AgCdS₂Tl [P2/c] (on the lattice of KAgCdS2) was studied in LDA, where its effective mass of electrons equals 0.36 m₀.